Calculated properties

When the etch step (*O)SiF3 + CF3(g) → *O• + SiF3(CF3)(g) (CF3• breaking the last Si-O back bond, from the Si side; once the site has reacted with 1 HF) on amorphous SiO2 with 4.1 F per nm² (at a site where one Si atom starts bonded to F at 1.56, F at 1.56, F at 1.57, O at 1.60 Å, 1.45 nm² cell) is calculated with transition-state theory on HSE06-D3(BJ)//r2SCAN+rVV10 with a CCSD(T) cluster correction (remark: this method missed its lab check on barriers; one patch of a glass that a learned potential made; one site of one small amorphous model; semilocal DFT tends to lower or remove radicals' barriers; the surface is metastable, as it has a lower form), the log10 of the reaction rate per free site (s⁻¹) from the gas at 1 Torr and 25 °C is -47.1, the log10 of the reaction rate per free site (s⁻¹) from the gas at 1 Torr and 250 °C is -26.3, the log10 of the reaction rate per free site (s⁻¹) from the gas at 1 Torr and 600 °C is -15.0, the log10 of the rate constant (s⁻¹) from the adsorbed state at 25 °C is -40.3, the log10 of the rate constant (s⁻¹) from the adsorbed state at 250 °C is -18.1 and the log10 of the rate constant (s⁻¹) from the adsorbed state at 600 °C is -6.2.